Simulation summary

formula & symmetry & case & method & remark & result \\
\hline
RuTi & #221 & Al diffusion via vacancies, on the Ru sublattice, in a pair with one Ru vacancy & PBEsol on r2SCAN geometries & the same calculation in r2SCAN missed its lab check; a structure wasn't relaxed in its final electronic state; an upper bound & activation energy of diffusion at a fixed vacancy concentration 4.18 eV \\
RuAl(110) (clean surface) & - & surface Ru atom (bonded to 6 Al and 4 Ru, and to C of the adsorbate; 0.1 Å above the adsorbate-free surface's top heavy atom; one of 2 alike) beside intact adsorbed RuCp2, θ = 1.00 nm⁻² & r2SCAN on r2SCAN+rVV10 geometries & at best metastable, as a reacted form is lower & initial-state Bader charge of Ru (no core hole) -1.63 e; QTAIM charge of Ru in the presence of the core hole, including the hole's charge -1.47 e \\
titanium monocarbide (TiC) & #225 & Ru(i) defect & RPBE on r2SCAN geometries & not checked against measurements & dissolution energy of Ru, referenced to bulk Ru 7.29 eV \\
a-Al2O3 slab with 7.2 surface OH per nm² & - & reaction Ru(cymene)(chd) → Ru(cymene)* + chd (Ru(cymene)(chd) = (1,3-cyclohexadiene)(p-cymene)ruthenium), in-plane cell area 1.11 nm² & ωB97M-V//r2SCAN+rVV10 & r2SCAN+rVV10 missed its lab check on barriers; a lower path may exist; crowded by its periodic images; includes a surface proton's move; one patch of a glass that a learned potential made; the products lie above the transition state; the saddle may be that of another motion; the slab has a lower form & activation energy from the adsorbed state 1.59 eV \\
MoO2Br2* + SiCl3* -> MoO2Br* + SiBrCl3* on Si-terminated tetragonal MoSi2 (112) & - & - & r2SCAN+rVV10//rev-vdW-DF2 & this method puts whole depositions too far uphill; the surface itself rearranges & reaction energy E_rxn, non-interacting separate adsorbates 0.34 eV \\
one Hf atom on free-standing monolayer GaS with one S vacancy in the upper face & - & - & HSE06+rVV10 on r2SCAN+rVV10 geometries & not checked against measurements; assumes that the spin changes freely; leaving the opening costs more & energy barrier for passing through the monolayer from its lowest-energy site 3.99 eV \\
gas-phase electron-impact dissociative ionization Pt(CO)3(PH3) + e⁻ → PH3⁺ + Pt(CO)3 + 2e⁻ & - & - & PBE0-D3(BJ)//ωB97X-D3(BJ) & not checked against measurements & thermochemical onset at 0 K 10.47 eV \\
gas-phase ion-pair formation e⁻ + InH2(NEtMe) → InH(NEtMe)⁺ + H⁻ + e⁻ & - & - & B2GP-PLYP-D3(BJ)//ωB97X-D3(BJ) & not checked against measurements & thermochemical onset at 0 K 8.63 eV \\
Σ73 (1 1 12)[1-10] symmetric tilt grain boundary in bcc Mo & - & - & r2SCAN meta-GGA & this method missed its lab check; may depend on the cell's size & GBE 1.631 J m-2; excess volume per unit area 0.15 Å \\
AlN & P63mc & wurtzite structure, under a constant hydrostatic tension of 2 GPa, in shear on (0001) along [1-100], other stresses relaxed, stress and strain counted from the hydrostatic state & r2SCAN meta-GGA & - & volume strain εV under 21% applied shear strain -0.9 %; volume strain εV under 24.5% applied shear strain -1.4 %; volume strain εV under 28% applied shear strain -2.1 %; volume strain εV under 29.6% applied shear strain -2.5 %; volume strain εV under 31.5% applied shear strain -3.0 %; volume strain εV under 35% applied shear strain -4.2 % \\
gas-phase electron-impact dissociative ionization GaF(NH2) + e⁻ → NH2⁺ + GaF + 2e⁻ & - & - & PBE0-D3(BJ)//ωB97X-D3(BJ) & not checked against measurements & thermochemical onset at 0 K 12.31 eV \\
CuAu-I ordered InGaAs2 & - & P hopping between interstitial positions, an ordered alloy, path: the lowest for long-range travel within one plane, charge +1 & HSE06 hybrid DFT & a rival form or path lies close; not checked against measurements & ΔVm (> 0 if the migration barrier rises under compression) -4.0 Å3; ∂Em/∂ε_biax in the (001) plane, tensile strain positive 98 meV/%; minimum strain derivative of the migration barrier over orientations, for tensile strain under uniaxial stress along [100] of the tetragonal cell 33 meV/%; highest slope of migration energy versus tensile strain among orientations, uniaxial stress along [100] (tetragonal axes) 64 meV/% \\
Ni(CH2CHCH2)Cp adsorbed on Si-terminated NiSi2(111) & - & - & rev-vdW-DF2 & this method missed its lab check on binding energies & ΔG_ads (harmonic approximation, 200 °C, 10 Pa) -0.30 eV; ΔG_ads (harmonic approximation, 300 °C, 10 Pa) -0.01 eV; ΔG_ads (harmonic approximation, 400 °C, 10 Pa) 0.27 eV \\
monoclinic (P21/c) HfO2 with Ce on 3.12% of the cation sites & - & stress-free, one quasi-random Hf31CeO64 cell & HSE06 on r2SCAN+rVV10 geometries & not checked against measurements & energy relative to the polar o-phase (Pca2_1) -62.7 meV per formula unit \\
SiF3* dissociation into SiF2* and F* on the Si-terminated C49-TiSi2(021) surface (a < c < b) & - & - & harmonic transition-state theory on rev-vdW-DF2 & this method missed its lab check on barriers & log10 of the forward rate constant in s⁻¹ at 200 °C 4.9; log10 of the forward rate constant in s⁻¹ at 300 °C 6.2; log10 of the forward rate constant in s⁻¹ at 400 °C 7.2; lg(k_rev/s⁻¹) at 300 °C, site-normalised, unit coverages 7.6 \\
formation of the PtF2⁺/F⁻ ion pair in electron collisions with free PtF3 molecules & - & - & ωB97M-V//ωB97X-D3(BJ) & not checked against measurements & thermochemical onset at 0 K 10.32 eV \\